1. Mn2GeSe4 in I-42m, -1.6% [001] uniaxial strain: LDA largest on-site spin moment 3.698 μ_B, MCA energy (positive for easy-axis anisotropy) -0.124 meV per atom, magnetocrystalline anisotropy energy density (positive for an easy axis) -0.827 MJ/m³, orbital magnetic moment of the most magnetic element 0.023 μ_B
2. Fe2AgSbTe4 in Aem2: HSE06 largest on-site spin moment 3.343 μ_B
3. Cr5Sr3Ba3O15 in P1: PBE+U largest on-site spin moment 2.920 μ_B
4. GdNbO4 in C2/c: HSE06 largest on-site spin moment 6.843 μ_B
5. Mn3CrS6 in R-3: HSE06 largest on-site spin moment 3.926 μ_B
6. Pr2O2S in P-3m1: MGGAC largest on-site spin moment 1.863 μ_B
7. GaFeI6 in Cm, P = 2 GPa: rev-vdW-DF2 largest on-site spin moment 3.418 μ_B
8. Mn2CaO5 in Pmmn: PBEsol largest on-site spin moment 2.145 μ_B
9. layered perovskite VSr2O4, ε_biax = -1% in the (100) plane: HSE06 (remark: doubtful: the cells may be in different spin or electronic states, so their differences needn't come from the stated change) largest on-site spin moment 0.945 μ_B
10. Rh2MnSe4 in C2/m: r²SCAN largest on-site spin moment 4.279 μ_B
11. Fe4As5O13 in P-1: HISS (remark: not the ground state) largest on-site spin moment 4.237 μ_B
12. MnNa2F6 in P-31m, AFM, alternating (0001) planes: TM largest on-site spin moment 2.683 μ_B
13. WVKO6 in Ima2: r²SCAN largest on-site spin moment 0.000 μ_B
14. Ag2UF6 in P-62m: HISS largest on-site spin moment 1.702 μ_B
15. BiCu3O4 in I-42m: HSE06 largest on-site spin moment 0.615 μ_B
16. CoTi2N2 in I4/mmm: r2SCAN-L (remark: doubtful) largest on-site spin moment 0.745 μ_B